Crystal & Symmetry & Case & Theory & Result \\
\hline
MgIr$_{4}$ZnGa$_{2}$ & P4/mmm, no. 123 & (101)-oriented surface, half a layer of Ir termination above 2 Ga & DFT-r2SCAN & work function 5.00 eV \\
Si$_{2}$(CN$_{2}$)N$_{2}$ & Aea2, no. 41 & point defect N$_\text{Si}$ & DFT-HSE06 & emission width at 300 K (electron capture at charge 0) 0.84 eV \\
SrAu$_{2}$InAl & P4/nmm, no. 129 & (112)-oriented surface, Al termination above Au & DFT-r2SCAN & tensile surface stress averaged over directions 0.9 N/m \\
BiGaTeO$_{6}$ & P312, no. 149 & electron self-trapping & DFT-r2SCAN & trapping energy 0.61 eV; level below conduction band 1.93 eV; distortion energy 1.32 eV; hopping barrier 0.43 eV \\
RuGa$_{2}$ & Fddd, no. 70 & point defect H$_\text{i}$, under the most favorable growth conditions for the defect & r2SCAN with HSE06 band edges & formation energy with Fermi level in mid gap 1.85 eV \\
BaCa(O2)2 & P-1 & (001) surface, ending in half a plane of O over CaO2, from the bulk band edges & DFT-r2SCAN & ionization potential 4.52 eV \\
SrAl$_{2}$SiO$_{3}$N$_{2}$ & P2$_{1}$2$_{1}$2$_{1}$, no. 19 & (011)-oriented surface, O termination above SrO & DFT-r2SCAN & filled surface states above valence top 0.47 eV; empty surface states below conduction bottom 0.92 eV; tensile surface stress averaged over directions 0.4 N/m \\
CdBeS$_{2}$ & I-42d, no. 122 & point defect S$_\text{i}$, under the most favorable growth conditions for the defect & r2SCAN with HSE06 band edges & formation energy with Fermi level in mid gap 2.19 eV \\
EuIrAl4Si2 & P4/mmm & (001) surface, ending in half a plane of Eu over Si & DFT-r2SCAN & outer atoms move out from slab middle (Eu) -0.29 Å \\
LaMg$_{4}$Pd & Pmma, no. 51 & (101)-oriented surface, half a layer of Mg termination above La & DFT-r2SCAN & tensile surface stress averaged over directions 0.6 N/m \\
beta-ZnC$_{2}$O$_{4}$ & - & (001)-oriented surface, O termination above O and C, from the bulk band edges & DFT-r2SCAN & ionization potential 7.83 eV \\
YSc$_{3}$O & P2$_{1}$/c, no. 14 & (001)-oriented surface, 0.5 Y (out of YSc) termination above Y$_{0.5}$Sc (out of YSc), Sc$_{2}$O, Sc$_{2}$O, YSc, YSc and Sc$_{2}$O & DFT-r2SCAN & work function 3.12 eV \\